Calculated properties

According to r2SCAN, CsZnSbBr5Cl (P1) (remark: doubtful) has a harmonic mean of the directional hole effective masses of 6.678 mₑ.